Simulation summary

Within DFT-r2SCAN, MgNpRuO6 (P-1) (remark: the magnetic order is undecided) is found to have a net magnetic moment of 0.1 μB per atom.